## β-gallia (C2/m), point defect Na(Ga), charge state -1, total spin 1/2, Ga site with CN = 6 (avg. Ga–O 2.00 Å), point group ≈ C1
r2SCAN on HSE06 geometries results
total net spin on gallium atoms: -0.02 electrons
total net spin on sodium atoms: 0.00 electrons
total net spin on oxygen atoms: 1.02 electrons

## CuAu-ordered GaAlAs2 (P-4m2), interstitial Ag, an ordered alloy
HSE06 results
remark: the guest may have taken a host atom's site
d_NN(Ag–As) at q = -1: 2.43 Å

## amorphous In-Ga-O with In:Ga = 2:1, O atom (bonded to 1 In and 2 Ga; 2.54 Å from the defect) at interstitial H (charge -1; as H on metal; nearest metals In at 1.9 Å, Ga at 2.4 Å, In at 2.6 Å, Ga at 2.9 Å and In at 3.0 Å)
HSE06 on r2SCAN geometries results
remark: such values missed their lab check; a learned potential made the glass; usually not the lowest form at this charge
nuclear quadrupole coupling constant C_Q of ¹⁷O: 5.83 MHz

## electron-impact dissociative attachment of MoOClI gas forming MoOI and Cl⁻
r2SCAN-D4//ωB97X-D3(BJ) results
remark: not checked against measurements
thermochemical threshold at 0 K: 0.92 eV

## cubic boron nitride, point defect Y(B)
r2SCAN with HSE06 band edges + a polaron self-interaction correction results
remark: not converged with the cell's size
zero-phonon transition energy for electron capture by the q = +1 defect: 5.16 eV
relaxation energy E_rel (electron capture, initial charge +1): 0.61 eV
mean phonon energy E_ph for capture of an electron by the +1 charge state: 119 meV
lower limit on the Huang–Rhys factor for electron capture by a center of charge +1: 5.1
classical NMP barrier (e⁻ capture, initial charge state +1): 8.51 eV
luminescence band width at 300 K for capture of an electron by the defect with charge +1: 0.64 eV

## CH3C(O)CHCCH2 adsorbed on Al/Ir-terminated IrAl(110)
r2SCAN+rVV10//rev-vdW-DF2 results
remark: the same calculation in rev-vdW-DF2 missed its lab check on binding energies
harmonic Gibbs free energy of adsorption at 10 Pa and 200 °C: -1.47 eV
harmonic Gibbs free energy of adsorption at 10 Pa and 300 °C: -1.16 eV
harmonic Gibbs free energy of adsorption at 10 Pa and 400 °C: -0.85 eV

## polar o-HfO2 with 6.25% of the cations replaced by Ce, single-domain (111) epitaxial film at +1% in-plane biaxial strain, single Hf30Ce2O64 SQS, 1 ∥ long axis, 3 ∥ polarization defined relative to the fluorite phase
r2SCAN+rVV10 results
remark: not checked against measurements
elastic tensor component C44: 92 GPa
elastic tensor component C55: 85 GPa
elastic tensor component C66: 126 GPa

## clean Cu(111), bis(cyclopentadienyl)ruthenium adsorbed on a full inhibitor layer of ethanol (bound by EtOH → C2H5O* + ½ H2; 4.7 per nm²), less one molecule per cell,, supercell area of 1.48 nm²
transition-state theory on optB88-vdW//r2SCAN+rVV10 results
remark: not checked against measurements; with estimated vibrations
activation energy for molecular desorption from the Arrhenius equation at 250 °C: 0.65 eV
log10(k_des/s⁻¹) for molecular desorption at 150 °C: 8.6
log10(k_des/s⁻¹) for molecular desorption at 250 °C: 10.1
log10(k_des/s⁻¹) for molecular desorption at 350 °C: 11.0

## HfO2 in the tetragonal P42/nmc structure with Y replacing 12.5% of the cations, charge-balanced by vacancies on 3.12% of the O sites, relaxed lattice parameters and positions (zero stress), one Hf28Y4O62 SQS, no configurational averaging
r²SCAN results
remark: the same calculation in r2SCAN+rVV10 missed its lab check; the tetragonal cell is distorted, and is tetragonal only on average
relative energy (polar Pca2_1 phase = 0): -3.7 meV per formula unit

## amorphous Ta2O5 with 4.7 OH/nm², reaction O-[C3H9Si]* + MoCl5 → O-MoCl4* + [C3H9Si]Cl at a full inhibitor layer of (dimethylamino)trimethylsilane (bound by SiMe3(NMe2) + H* → SiC3H9* + C2H7N; 3.9 per nm²), less one molecule per cell,, supercell area 1.27 nm², p_gas = 10 Pa
transition-state theory on optB88-vdW//r2SCAN+rVV10 results
remark: not checked against measurements; one patch of a glass that a learned potential made; the slab has a lower form; with estimated vibrations
base-10 logarithm of the unimolecular rate constant from the adsorbed state in s⁻¹ at 400 °C: -5.7

## interstitial hydrogen in amorphous gallium zinc oxide (Ga:Zn = 2:1), mean of the values at the individual sites
HSE06 + transition-state theory with r2SCAN prefactors results
remark: a learned potential made the glass; not checked against measurements
lg(k/s⁻¹) of the lowest-barrier H⁺ hop to a different O at 100 °C, charge state +1: 4.8
lg(k/s⁻¹) of the lowest-barrier H⁺ hop to a different O at 250 °C, charge state +1: 7.1
lg(k/s⁻¹) of the lowest-barrier H⁺ hop to a different O at 400 °C, charge state +1: 8.4

## aqueous cleavage of the Hf-O bond of Hf(OH)3-OZr(OH)3 (a cluster model of doped or mixed HfO2) by acid hydrolysis with H3O⁺, with 3 extra water molecules treated explicitly, 1 mol L⁻¹ etchant, via hydrolysis
LC-ωPBE-D3(BJ)/SMD//B3LYP-D4 results
remark: this method missed its lab check; the change with temperature is unreliable; the metal has fewer neighbors than in many solids, so may react far more easily than its film; the metal may hold too few waters; ωB97M-V's barriers on metals are below measured ones; forms with a further bridge, which can be much lower, were left out
log10 of the per-bond transition state theory rate in s⁻¹ at 80 °C in 1 M etchant: 3.8
log10 of the per-bond transition state theory rate in s⁻¹ at 160 °C in 1 M etchant: 5.4

## tetragonal P42/nmc phase of Hf0.5Zr0.5O2 with Y on 6.25% of the cation sublattice, 1.56% of O sites vacant for charge compensation and a further 1.56% vacant without compensation, relaxed lattice parameters and positions (zero stress), one Hf15Zr15Y2O62 SQS, no configurational averaging
PBEsol results
remark: the same calculation in r2SCAN+rVV10 missed its lab check; functionals disagree widely
mean static relative permittivity at constant strain: 51.2
lowest principal clamped static permittivity ε^S: 22.8
middle principal static relative permittivity at fixed strain: 57.6
largest principal static dielectric constant at fixed strain: 73.1

## Al(CH3)3* dissociation to Al(CH3)2* and CH3* on the Al-terminated θ-CuAl2(001) surface at an acac precoverage of 2.2 nm⁻², 1.83 nm² cell, acac: acetylacetonate
harmonic transition-state theory on r2SCAN+rVV10//rev-vdW-DF2 results
remark: the same calculation in rev-vdW-DF2 missed its lab check on clean surfaces' barriers; the surface itself rearranges; the layer rearranges into a higher form than its reference, and a lower one may exist; the layer has a lower arrangement that the search missed; the barrier may be too low, as DFT didn't follow the whole path; getting through the layer probably has a higher barrier
log10 of the backward rate constant in site⁻¹ s⁻¹ at 300 °C and unit coverages: -1.3

## gaseous ZrF4(CO)⁻, doublet, anion of: carbonyltetrafluorozirconium
ωB97X-D3(BJ) results
maximum F–Zr–F valence angle: 160 °

## MgSiO3 (amorphous), reaction Mg-O + H2O → Mg-OH + H-O of one molecule with one Mg-O bond, minimum over the sampled bonds of this type
r2SCAN+rVV10 results
remark: barely checked against measurements; a learned potential made the glass; probably about 0.2 eV too low, to judge by coupled cluster on molecules; the search is unsure in glasses with a metal; the molecule may have easier ways to react; the attacked bond doesn't fully break
E_TS (vs. free gas + empty glass): -0.87 eV

## hydrogenated amorphous silicon carbonitride (SiCN:H) with 39% H (modelled as Si36N22C28H54), reaction Si-C + CH3OH → Si-OCH3 + H-C of one molecule with one Si-C bond, at one 1.92 Å bond picked for a low transition state, with the attacked Si bonded to 2 N and 2 C, and the leaving C to 1 H and 3 Si at angles of 93°, 102° and 146° to the bond
r2SCAN+rVV10 results
remark: the glass is a bond-switching model
ΔZPE of the pre-reaction complex (vs. free molecule + bare glass): 0.02 eV
transition-state ΔZPE with respect to the free molecule and the bare glass: -0.08 eV
ΔE_ZPE for the reaction (starting from the free gas and the empty glass): 0.08 eV

## MoHCp2 adsorbed on Si-terminated tetragonal MoSi2(112)
optB88-vdW//rev-vdW-DF2 results
remark: the same calculation in rev-vdW-DF2 missed its lab check
formation energy w.r.t. Mo(s) + CH4(g) + H2(g): 10.02 eV

## a-InGaZnO4, O atom (bonded to 1 Ga and 2 Zn; 2.85 Å from the defect) at interstitial H (charge +1; as a hydroxyl; nearest metals Zn at 2.3 Å, Zn at 2.4 Å, Zn at 2.5 Å, In at 2.5 Å and In at 2.7 Å)
r²SCAN results
remark: such values missed their lab check; a learned potential made the glass
nuclear quadrupole coupling constant C_Q of ¹⁷O: -4.54 MHz
η (EFG): 0.50

## a single Mo adatom on Ru(0001) with Bi in a quarter of its top layer
PBEsol results
remark: the same calculation in r2SCAN+rVV10 missed its lab check on metal adatoms; the clean slab's structure differs between functionals; the added element's arrangement is assumed; one such structure, met by chance
E_ads relative to the isolated atom, incorporated or surface-restructured configuration: -8.115 eV

## Pca2_1 Hf0.5Zr0.5O2 (011) slab in vacuum (8 cation layers), polarization along c, alternating Hf and Zr planes, 1×2 supercell, 1 O²⁻ moved from the negative to the positive surface per 75 Å² cell
LDA on r2SCAN+rVV10 geometries results
remark: not checked against measurements; rough, as the bare film leaves this phase
reaction energy per pair of charges placed on the surfaces, relative to the clean slab (negative if favourable): 2.311 eV

## H-loss channel forming SiH2(NSi2H6)⁻ in DEA to gaseous SiH3(NSi2H6)
ωB97M-V//ωB97X-D3(BJ) results
remark: not checked against measurements
thermochemical threshold at 0 K: 2.09 eV

## thermal ALD of Rh on Rh(111) using Rh(Me-amd)(CO)2 and H2O2, doses: 10 Pa for 2 s then 100 Pa for 10 s, with 5 s purges, Me-amd: N,N'-dimethylacetamidinate
a mean-field microkinetic model on r2SCAN+rVV10//rev-vdW-DF2 (worse than guessing on published processes) results
remark: this model missed its lab check; depends on steps whose barriers are unknown; the model has no sink for the precursor's carbon, so any that stays limits growth; the slab's lower magnetic state isn't used; no growth of Rh, with solid C favoured; that may be false, as this functional puts deposition too far uphill
net Rh atom uptake per ALD cycle at 100 °C: 0.00 atoms/nm²

## clean Mo(110), MoOCl4 adsorbed on a full inhibitor layer of pyridine (bound by pyridine → C5H4N* + ½ H2; 4.6 per nm²), supercell area of 1.54 nm²
rev-vdW-DF2//r2SCAN+rVV10 results
remark: not checked against measurements; the adsorbed precursor is ionized, so this holds only at about one per cell
molecular E_ads, negative for exothermic adsorption: -2.40 eV

## NbI5···N2H4 precursor complex on the gas-phase protolysis pathway to Nb(NH2NH)I4 + HI, multiplicity = 1
ωB97X-D3(BJ) results
d(H–I) for the bond formed by the reaction: 2.87 Å
Mayer bond order of the new H–I bond made by the reaction: 0.00

## amorphous HfO2 with 6.7 OH/nm², reaction O-[C4H12NSi]* + Hf(MeCp)2Me2 → O-Hf(MeCp)2Me* + [C4H12NSi]Me (Hf(MeCp)2Me2 = dimethylbis(methylcyclopentadienyl)hafnium) at a full inhibitor layer of bis(dimethylamino)dimethylsilane (bound by SiMe2(NMe2)2 + H* → SiC4H12N* + C2H7N; 1.7 per nm²), less one molecule per cell,, supercell area 1.19 nm², p_gas = 10 Pa
transition-state theory on rev-vdW-DF2//r2SCAN+rVV10 results
remark: not checked against measurements; an unconfirmed saddle; one patch of a glass that a learned potential made; other bonds change too; with estimated vibrations
base-10 logarithm of the unimolecular rate constant from the adsorbed state in s⁻¹ at 250 °C: -16.1

## wurtzite zinc monoxide (P63mc), (Na(Zn)–H(i)) defect complex, charge 0, Cs symmetry, atom: the defect's H, with 1 O as neighbours
r²SCAN results
single-atom spring constant k_max along the stiffest direction with all other atoms clamped: 44.7 eV/Å²
on-site force constant along the intermediate principal axis (all other atoms fixed): 2.80 eV/Å²
smallest eigenvalue of the on-site force-constant matrix with all other atoms held fixed: 2.49 eV/Å²
E_ZP(H) − E_ZP(D) in the harmonic approximation: 91 meV

## amorphous In-Ga-Zn oxide (In:Ga:Zn = 1:1:4), In atom (neighbours O at 2.07, 2.10, 2.15, 2.21 and 2.21 Å; nearest metal Zn at 3.04 Å), defect-free, quenched sample 2
r²SCAN results
remark: not checked against measurements; a learned potential made the glass
In 1s XPS binding energy shift (initial-state approximation) referenced to the mean of all In sites in the defect-free film: 0.12 eV

## oxidative addition reaction CoCl2 + SiH4 → CoH(SiH3)Cl2 in the gas phase
ωB97M-V//ωB97X-D3(BJ) results
remark: this method missed its lab check on transition metals' reaction enthalpies; a species has a lower, rearranged form; a species is a high-lying sextet, not what would really form
Δ_rH(298 K): 320.2 kJ/mol
ΔG of reaction at 100 °C and 1 bar: 353.2 kJ/mol
ΔG of reaction at 200 °C and 1 bar: 362.2 kJ/mol
ΔG of reaction at 300 °C and 1 bar: 370.8 kJ/mol
ΔG of reaction at 400 °C and 1 bar: 379.3 kJ/mol

## V (Im-3m), O migration by the interstitial mechanism
r2SCAN+rVV10 on rescaled r2SCAN geometries results
remark: the same calculation in r2SCAN missed its lab check on diffusivities; run without spin, though r2SCAN would give the crystal moments
migration energy for three-dimensional diffusion excluding zero-point energy: 1.34 eV
E_m for 3D diffusion (incl. r2SCAN ZPE): 1.31 eV

## SiH4 adsorbed on bare Nb(110), coverage 0.81 per nm², reacted: split into SiH (on Nb) and 3 × H (on Nb), 3 Si-H bonds opened
RPBE results
remark: the same calculation in r2SCAN+rVV10 missed its lab check
reactive adsorption energy from the gas (negative if exothermic): -3.02 eV

## bare rutile SnO2(110), ordered monolayer of the thiol C4H10S (R-SH → RS* + H*, R = butyl, H* on a surface anion), molecules packed at 3.11 per nm², 2 to a cell
BEEF-vdW on rev-vdW-DF2 geometries results
remark: this kind of calculation missed its lab check; sensitive to the slab's thickness; such changes were mostly too negative
ΔWF upon coating (vacuum-level offset, band bending not included): -1.30 eV